DFT results

Calculations on Al₂Ta₃C [P4₁32] with r²SCAN yield an a-axis length of 7.058 Å.
With ωB97M-V//ωB97X-D3(BJ), we obtain for gaseous NiOCl (name: chlorooxonickel) (remark: not checked against measurements; spin-contaminated) an ionisation energy (vertical) of 11.25 eV.